Simulation summary

CdF₄Fe [P2/c]
functional: r2SCAN+U
volume: 13.2 Å³/atom

Cu₂EuLiP₂ [P3̄m1]
functional: r²SCAN
largest atomic moment: 6.63 μB
magnetisation: 0.00 T
size of the spin polarisation at Fermi level: 0.0 %
lead of parallel spins over the best other order: -4 meV per magnetic atom

NdMnO3 [Pnma]
functional: r2SCAN+U+rVV10
density: 6.88 g/cm³
energy above competing phases: -60 meV/atom
states at Fermi level: 0.03 per eV per atom

ordered Cd₀.₇₅Zn₀.₂₅S [P4̄m2]
functional: r²SCAN
magnetic moment: 0.00 μB/atom